Computed values

## gas-phase DEA reaction AsOF + e⁻ → AsO⁻ + F
CCSD(T)//ωB97X-D3(BJ) results
remark: not checked against measurements
minimum energy thermochemically required for the reaction at 0 K: 3.60 eV

## gas-phase dissociative ionization e⁻ + AcOEt → CH3CH2OCO⁺ + CH3 + 2 e⁻, parent molecule: ethyl acetate
B2GP-PLYP-D3(BJ)//ωB97X-D3(BJ) results
remark: this method's mean absolute error is over its lab check's limit
minimum energy thermochemically required for the reaction at 0 K: 10.82 eV

## the gas-phase dissociative electron attachment e⁻ + Ti(CF3)(OMe)3 → Ti(OMe)3 + CF3⁻
B2GP-PLYP-D3(BJ)//ωB97X-D3(BJ) results
remark: not checked against measurements
minimum energy thermochemically required for the reaction at 0 K: 1.05 eV

## dissociative electron attachment to gas-phase ZrOF₂ yielding F⁻ and ZrOF
r2SCAN-D4//ωB97X-D3(BJ) results
remark: not checked against measurements
minimum energy thermochemically required for the reaction at 0 K: 3.17 eV

## ion-pair production in the gas phase (e + SO₂ → SO⁺ + O⁻ + e)
ωB97M-V//ωB97X-D3(BJ) results
remark: not checked against measurements
minimum energy thermochemically required for the reaction at 0 K: 14.35 eV

## dissociative electron attachment to gas-phase CaO yielding O⁻ and Ca
r2SCAN-D4//ωB97X-D3(BJ) results
remark: not checked against measurements
minimum energy thermochemically required for the reaction at 0 K: 3.23 eV

## the gas-phase dissociative electron attachment e⁻ + tBuCHO → (CH3)3CCO + H⁻, parent molecule: 2,2-dimethylpropanal
PBE0-D3(BJ)//ωB97X-D3(BJ) results
remark: not checked against measurements
minimum energy thermochemically required for the reaction at 0 K: 3.07 eV

## the gas-phase dissociative electron attachment e⁻ + SiF2(NH2)2 → SiF2(NH2) + NH2⁻
PBE0-D3(BJ)//ωB97X-D3(BJ) results
remark: not checked against measurements
minimum energy thermochemically required for the reaction at 0 K: 4.29 eV